First-principles data

(CH3)2NNH2* dissociation to CH3N(CH2)NH2* + H* on Cl/Rh(111) with 6.0 Cl atoms/nm², in-plane cell area 1.01 nm² by harmonic transition-state theory on RPBE//rev-vdW-DF2 (remark: may be too fast, as any rise to the separated fragments isn't counted) → log₁₀ of the forward rate constant k<sub>f</sub> (s⁻¹) at 200 °C 5.1, log₁₀ of the forward rate constant k<sub>f</sub> (s⁻¹) at 300 °C 6.5, log₁₀ of the forward rate constant k<sub>f</sub> (s⁻¹) at 400 °C 7.5
the reaction Si3H8* → SiH3SiHSiH3* + H* on Si-terminated tetragonal WSi2(112) precovered with 14.5 F per nm², 1.24 nm² cell by harmonic transition-state theory on r²SCAN+rVV10//rev-vdW-DF2 (remark: the same calculation in rev-vdW-DF2 missed its lab check on clean surfaces' barriers; the surface itself rearranges; the layer rearranges into a lower form than its reference; the layer has a lower arrangement that the search missed; counts from the reactant's rearranged layer; the top may be too high, as its layer is in a higher form than the reactant's; may include a further rebuilding of the surface) → log₁₀ of the forward rate constant k<sub>f</sub> (s⁻¹) at 200 °C 6.1, log₁₀ of the forward rate constant k<sub>f</sub> (s⁻¹) at 300 °C 7.1, log₁₀ of the forward rate constant k<sub>f</sub> (s⁻¹) at 400 °C 7.8
SiBrI<sub>3</sub>* decomposition to SiI<sub>3</sub>* + Br* on the Si termination of C49-TiSi<sub>2</sub>(021) in the a < c < b cell setting by harmonic transition-state theory on RPBE//rev-vdW-DF2 (remark: a lower path, on which other bonds change too, may exist; further bonds break past the saddle; the reactant is unbound in this method, so this means little) → log₁₀ of the forward rate constant k<sub>f</sub> (s⁻¹) at 200 °C 6.5, log₁₀ of the forward rate constant k<sub>f</sub> (s⁻¹) at 300 °C 7.6, log₁₀ of the forward rate constant k<sub>f</sub> (s⁻¹) at 400 °C 8.4
reaction CHCHCHCHCHCH* + O* → CHCHCHCHCCH* + OH* on the W(110) surface by harmonic transition-state theory on r²SCAN+rVV10//rev-vdW-DF2 (remark: the same calculation in rev-vdW-DF2 missed its lab check on barriers) → log10(k<sub>f</sub>/s⁻¹) at 200 °C, per site at unit coverages -3.4, log10(k<sub>f</sub>/s⁻¹) at 300 °C, per site at unit coverages -0.5, log10(k<sub>f</sub>/s⁻¹) at 400 °C, per site at unit coverages 1.5, log10 of the reverse rate coefficient in s⁻¹ per surface site at 300 °C, for unit coverages of the reacting species 2.3
Cl transfer to the surface (SiCl<sub>4</sub>* → SiCl<sub>3</sub>* + Cl*) on the Si-terminated (112) slab of tetragonal MoSi<sub>2</sub> with a preadsorbed F layer of 14.5 atoms nm⁻², supercell area of 1.24 nm² by harmonic transition-state theory on rev-vdW-DF2 (remark: this method missed its lab check on clean surfaces' barriers; the surface itself rearranges; the layer has a lower arrangement that the search missed; the saddle has no imaginary mode on a rigid slab; may include a further rebuilding of the surface; the saddle is mainly another motion than the bond's breaking; may be too fast, as any rise to the separated fragments isn't counted) → log₁₀ of the forward rate constant k<sub>f</sub> (s⁻¹) at 200 °C -22.6, log₁₀ of the forward rate constant k<sub>f</sub> (s⁻¹) at 300 °C -16.7, log₁₀ of the forward rate constant k<sub>f</sub> (s⁻¹) at 400 °C -12.5
the reaction SiH3CH3* → SiH2CH3* + H* on Si-terminated Mo3Si(110) precovered with 7.4 CH3 per nm², 1.35 nm² cell by harmonic transition-state theory on rev-vdW-DF2 (remark: this method missed its lab check on clean surfaces' barriers; the layer rearranges into a higher form than its reference, and a lower one may exist; the layer has a lower arrangement that the search missed) → log₁₀ of the forward rate constant k<sub>f</sub> (s⁻¹) at 200 °C 10.8, log₁₀ of the forward rate constant k<sub>f</sub> (s⁻¹) at 300 °C 11.2, log₁₀ of the forward rate constant k<sub>f</sub> (s⁻¹) at 400 °C 11.5
dissociation of adsorbed AlClI<sub>2</sub> into AlClI* and I* on Al-terminated NiAl(100) by harmonic transition-state theory on optB88-vdW//rev-vdW-DF2 (remark: the same calculation in rev-vdW-DF2 missed its lab check on barriers; no saddle, as the path falls straight to the products) → log₁₀ of the forward rate constant k<sub>f</sub> (s⁻¹) at 200 °C 12.5, log₁₀ of the forward rate constant k<sub>f</sub> (s⁻¹) at 300 °C 12.5, log₁₀ of the forward rate constant k<sub>f</sub> (s⁻¹) at 400 °C 12.5, log10 of the reverse rate coefficient in s⁻¹ per surface site at 300 °C, for unit coverages of the reacting species 10.8, log10 of the reaction probability per incident gas molecule at 300 °C 0.0
CHC(CF<sub>3</sub>)O(a) → CC(CF<sub>3</sub>)O(a) + H(a) on the Ir(100) facet by harmonic transition-state theory on optB88-vdW//rev-vdW-DF2 (remark: the same calculation in rev-vdW-DF2 missed its lab check on barriers) → log₁₀ of the forward rate constant k<sub>f</sub> (s⁻¹) at 200 °C 3.9, log₁₀ of the forward rate constant k<sub>f</sub> (s⁻¹) at 300 °C 5.5, log₁₀ of the forward rate constant k<sub>f</sub> (s⁻¹) at 400 °C 6.7, log10 of the reverse rate coefficient in s⁻¹ per surface site at 300 °C, for unit coverages of the reacting species 6.7
elementary step SiH<sub>3</sub>Cl* → SiH<sub>3</sub>* + Cl* on the Ni/Si-terminated NiSi(111) surface precovered by 0.6 iPr-dad nm⁻², 1.54 nm² cell, iPr-dad: 1,4-diisopropyl-1,4-diazabutadiene by harmonic transition-state theory on rev-vdW-DF2 (remark: this method missed its lab check on clean surfaces' barriers; an adsorbed state may be short-lived; the saddle is mainly another motion than the bond's breaking; further bonds break past the saddle) → log₁₀ of the forward rate constant k<sub>f</sub> (s⁻¹) at 200 °C 10.0, log₁₀ of the forward rate constant k<sub>f</sub> (s⁻¹) at 300 °C 10.3, log₁₀ of the forward rate constant k<sub>f</sub> (s⁻¹) at 400 °C 10.4
*Ta(CH3O)4N + *H → *Ta(CH3O)3N + *CH3OH step over N-terminated ε-phase TaN(10-11) by harmonic transition-state theory on r²SCAN+rVV10//rev-vdW-DF2 (remark: the same calculation in rev-vdW-DF2 missed its lab check on barriers; the saddle is only one stage's, and another may be higher; a lower path, on which other bonds change too, may exist; a much lower path may exist; DFT didn't follow the whole path) → log10(k<sub>f</sub>/s⁻¹) at 200 °C, per site at unit coverages -8.0, log10(k<sub>f</sub>/s⁻¹) at 300 °C, per site at unit coverages -4.2, log10(k<sub>f</sub>/s⁻¹) at 400 °C, per site at unit coverages -1.5, log10 of the reverse rate coefficient in s⁻¹ per surface site at 300 °C, for unit coverages of the reacting species 0.7
dissociation of adsorbed SiH<sub>4</sub> into adsorbed SiH<sub>3</sub> and H on CO-precovered Co/Si-terminated CoSi(100) (3.4 CO/nm²), supercell area of 1.17 nm² by harmonic transition-state theory on r²SCAN+rVV10//rev-vdW-DF2 (remark: the same calculation in rev-vdW-DF2 missed its lab check on clean surfaces' barriers; it may split as it lands; the slab's lower magnetic state isn't used) → log₁₀ of the forward rate constant k<sub>f</sub> (s⁻¹) at 200 °C 11.1, log₁₀ of the forward rate constant k<sub>f</sub> (s⁻¹) at 300 °C 11.5, log₁₀ of the forward rate constant k<sub>f</sub> (s⁻¹) at 400 °C 11.8
Al(C<sub>2</sub>H<sub>5</sub>)<sub>3</sub>Cl* → Al(C<sub>2</sub>H<sub>5</sub>)<sub>3</sub>* + Cl* step on the (101) face of Al/Cu-terminated θ-CuAl<sub>2</sub> by harmonic transition-state theory on rev-vdW-DF2 (remark: this method missed its lab check on barriers; only an estimate, as no saddle converged) → log₁₀ of the forward rate constant k<sub>f</sub> (s⁻¹) at 200 °C 9.6, log₁₀ of the forward rate constant k<sub>f</sub> (s⁻¹) at 300 °C 10.2, log₁₀ of the forward rate constant k<sub>f</sub> (s⁻¹) at 400 °C 10.5, log10 of the reverse rate coefficient in s⁻¹ per surface site at 300 °C, for unit coverages of the reacting species 7.4
HCOOH* → HCOO* + H*, Ru(0001), 1.9 chd nm⁻² precoverage, 1.59 nm² cell, chd: 1,3-cyclohexadiene by harmonic transition-state theory on rev-vdW-DF2 (remark: this method missed its lab check on clean surfaces' barriers) → log₁₀ of the forward rate constant k<sub>f</sub> (s⁻¹) at 200 °C 13.0, log₁₀ of the forward rate constant k<sub>f</sub> (s⁻¹) at 300 °C 13.1, log₁₀ of the forward rate constant k<sub>f</sub> (s⁻¹) at 400 °C 13.1, log10 of the reverse rate coefficient in s⁻¹ per surface site at 300 °C, for unit coverages of the reacting species 2.6
the reaction OH* → H* + O* on Ni-terminated δ-Ni2Si(100) (axes b < a < c) precovered with 13.4 Si per nm², 1.05 nm² cell by harmonic transition-state theory on RPBE//rev-vdW-DF2 (remark: the surface itself rearranges; the barrier may be too high, as the path starts above the reactants' lowest state) → log₁₀ of the forward rate constant k<sub>f</sub> (s⁻¹) at 200 °C 1.0, log₁₀ of the forward rate constant k<sub>f</sub> (s⁻¹) at 300 °C 3.0, log₁₀ of the forward rate constant k<sub>f</sub> (s⁻¹) at 400 °C 4.4, log10 of the reverse rate coefficient in s⁻¹ per surface site at 300 °C, for unit coverages of the reacting species -1.2
the reaction PFO* → PF* + O* on Co(0001) by harmonic transition-state theory on rev-vdW-DF2 (remark: this method missed its lab check on barriers) → log₁₀ of the forward rate constant k<sub>f</sub> (s⁻¹) at 200 °C 5.4, log₁₀ of the forward rate constant k<sub>f</sub> (s⁻¹) at 300 °C 6.7, log₁₀ of the forward rate constant k<sub>f</sub> (s⁻¹) at 400 °C 7.6, log10 of the reverse rate coefficient in s⁻¹ per surface site at 300 °C, for unit coverages of the reacting species 4.4
the reaction Ir(CH3C(O)CHC(CH2)O)(acac)* → Ir(acac)* + CH3C(O)CHC(CH2)O* on Al/Ir-terminated IrAl(110), acac: acetylacetonate by harmonic transition-state theory on rev-vdW-DF2 (remark: this method missed its lab check on barriers) → log₁₀ of the forward rate constant k<sub>f</sub> (s⁻¹) at 200 °C 6.7, log₁₀ of the forward rate constant k<sub>f</sub> (s⁻¹) at 300 °C 8.0, log₁₀ of the forward rate constant k<sub>f</sub> (s⁻¹) at 400 °C 8.9, log10 of the reverse rate coefficient in s⁻¹ per surface site at 300 °C, for unit coverages of the reacting species 6.6